Calculated properties

compound; symmetry; case; experiment; theory; remark; electron affinity [eV]
CsInTe₃(010); P2₁/c; 19.9 Å thick film; -; HSE06@PBE; -; 2.93
Ge₃STe₂(010); Cm; 4.0 Å thick film; -; DFT (PBE); -; 3.82
TaIrSi₂(100); Pmn2₁; 4.1 Å thick film; -; DFT (PBEsol); -; 4.66
TiS2; I-42d; (110) surface, 9.6 Å film; -; DFT (PBEsol); doubtful: the cells may differ in a second way, such as a distortion that only some of them made, so their differences needn't come from the stated change; 5.29
HfSnS₄(110); Imma; 7.7 Å thick film; -; DFT (PBEsol); -; 5.28
VNiSi; F-43m; (110) surface, 7.8 Å film; -; DFT (PBE); doubtful: the k-points may have missed a band edge, or a crossing of bands; 4.76
Ga₄C₃(112̄0); R3̄m; 6.7 Å thick film; -; DFT (PBE); -; 3.24
InGa₂Al₃Te₆; -; neutral Te vacancy (next to 3 Al) in a sheet, 36-site supercell; -; DFT (LDA); doubtful; 4.63
γ-CuI(110); -; 6.3 Å thick film; CuI (F-43m): electron affinity 3 eV; optB88-vdW; -; 3.99
HfSn₂Se₆; C2/m; freestanding sheet, 1L; -; DFT (LDA); -; 5.85
chalcopyrite CuInSe2; I-42d; (110) surface, 6.2 Å film; CuInSe2 (chalcopyrite, I-42d): electron affinity 4.58 eV (300 K); DFT (PBE); -; 4.35
wurtzite GaP(101̄0); -; 10.0 Å thick film; GaP (F-43m): electron affinity 4 eV (300 K); DFT (PBE); -; 3.79
beta-Si₃N₄(0001); -; 7.3 Å thick film; Si3N4 (amorphous): electron affinity 2.1 eV; PBE+D3(BJ); -; 3.81
In₂Al₃PAs₄(010); Imm2; 8.2 Å thick film; -; DFT (PBE); -; 4.00
1T-HfS₂; -; freestanding sheet, 4-layer-thick film; -; hybrid DFT (HSE06); -; 4.98
In₃AlGa₂Se₄Te₂; -; freestanding sheet; -; PBE0@PBE; doubtful; 3.34
TiO₂(B); -; (100)-oriented surface, 5.9 Å thick film; TiO2 (phase not stated): electron affinity 4 eV; DFT (PBEsol); -; 4.62
hieratite (K₂SiF₆); -; (110)-oriented surface, 11.4 Å thick film; -; DFT (PBE); -; 1.37
Mg2ZnO3; -; (001) film, about 9 Å thick ({110} on the underlying cubic axes); -; hybrid DFT (HSE06); -; 2.70
InI; Cmcm; sheet, 1 layer; -; rev-vdW-DF2; -; 2.76
Bi₂O₂Se(101); I4/mmm; 3.7 Å thick film; -; revPBE+D3(BJ); -; 3.04
Bi3SbSe6; -; neutral Se vacancy (site 3 of 6) in a sheet, 20-atom cell; -; DFT (PBEsol); -; 4.79
InGa₂Al₃As₆(010); Cm; 6.1 Å thick film; -; DFT (PBEsol); -; 5.01
Nb₂O₅(010); Pmmn; 19.3 Å thick film; Nb2O5 (phase not stated): electron affinity 4.25 eV (from conduction band minimum versus vacuum); DFT (PBEsol); -; 4.72
ordered Mg₀.₅Zn₀.₅O(010); Cm; 8.1 Å thick film; -; DFT (PBE); -; 3.52
CdZnSe2; P3m1; (11-20) surface, 8.4 Å film; -; PBE+D3(BJ); -; 4.14
α-HgS(101̄0); -; 4.8 Å thick film; -; DFT (PBEsol); doubtful: a label or description may not fit the structure that was computed; 4.63
Bi₂Sb₄Te₆Se₃; -; freestanding sheet; -; DFT (r2SCAN); -; 4.52
MoTe₂; -; freestanding sheet; -; DFT (LDA); -; 3.91
ZnTiAs₂S₈; C2; freestanding sheet, 1L; -; hybrid DFT (HSE06); -; 5.22
ordered InP₀.₅Sb₀.₅(112̄0); R3m; 6.7 Å thick film; -; DFT (LDA); -; 4.68
NiWO₄(001); P2/c; 5.0 Å thick film; -; LAK; -; 5.45